Calculated properties

r²SCAN run on orthorhombic SnGeSi (Pmm2), +1.5% axial strain along [001] at fixed cross-section finished: density of states within about 0.4 eV of the Fermi level = 0.076 states/eV per atom, energy relative to the unstrained cell = 1.789 meV/atom, uniaxial stress, positive in tension = 1.592 GPa
LDA (VWN) run on trigonal ordered Hf0.2Ti0.8Se2 (P-3m1), +1.5% (0001) biaxial strain finished: density of states within about 0.4 eV of the Fermi level = 0.313 states/eV per atom
AM05 run on trigonal NbSiC2 (P3m1) finished: density of states within about 0.4 eV of the Fermi level = 0.412 states/eV per atom
GFN1-xTB (tight binding) run on rhombohedral SnMo6S8 (R-3), -1.6% [0001] uniaxial strain finished: density of states within about 0.4 eV of the Fermi level = 0.606 states/eV per atom, energy relative to the unstrained cell = 2.779 meV/atom, uniaxial stress, positive in tension = -2.911 GPa
GGA-PBEsol run on hexagonal AlTa6SiC4 (P-6m2) finished: density of states within about 0.4 eV of the Fermi level = 0.321 states/eV per atom
GGA-PBEsol run on tetragonal ZrNbGe2O8 (P-4m2) (remark: doubtful) finished: density of states within about 0.4 eV of the Fermi level = 0.173 states/eV per atom
r²SCAN run on hexagonal MoW2NbS8 (P-6m2) (remark: doubtful) finished: density of states within about 0.4 eV of the Fermi level = 0.181 states/eV per atom
GGA-PBEsol run on hexagonal ordered W0.5Mo0.5N (P-6m2), +1.2% (0001) biaxial strain finished: density of states within about 0.4 eV of the Fermi level = 0.452 states/eV per atom, energy relative to the unstrained cell = 5.899 meV/atom, mean in-plane stress, positive in tension = 8.716 GPa
r²SCAN run on monoclinic ordered Zr0.5Ti0.5SnTe4 (P2/m) finished: density of states within about 0.4 eV of the Fermi level = 0.468 states/eV per atom
SCAN run on rhombohedral PtNi (R-3m), nonmagnetic calculation (remark: doubtful) finished: density of states within about 0.4 eV of the Fermi level = 1.537 states/eV per atom
AM05 run on BiVAs2Br2 (Pmm2) finished: density of states within about 0.4 eV of the Fermi level = 0.512 states/eV per atom, largest spin moment on one atom = 1.973 μB
GGA-PBE run on rhombohedral Zr5Hf2N7 (R-3m), -1.5% (0001) biaxial strain finished: density of states within about 0.4 eV of the Fermi level = 0.324 states/eV per atom, energy relative to the unstrained cell = 7.859 meV/atom, mean in-plane stress, positive in tension = -6.915 GPa